Computed values

HSE06 gives molybdenum on the aluminum site (Mo(Al)) in aluminium nitride (charge 0, spin 1/2, about Cs symmetry, nucleus: Al with 4 N at 1.88 to 1.89 Å, 3.13 Å from the atom with the most spin, mean of 2 alike) (remark: the ground state is unsure; the isotropic part lacks core polarization) an a_iso(²⁷Al) of 16.6 MHz and a b(²⁷Al) = (A_∥ − A_iso)/2 of 1.57 MHz.

HSE06 predicts that interstitial Co in alpha-Al2O3 (R-3c) (charge +2, spin 3/2, about Ci symmetry, nucleus: Al with 6 O at 1.83 to 2.03 Å, 3.69 Å from the atom with the most spin, mean of 2 alike) (remark: the isotropic part lacks core polarization) has an a_iso(²⁷Al) of 1.62 MHz and a b(²⁷Al) = (A_∥ − A_iso)/2 of 0.53 MHz.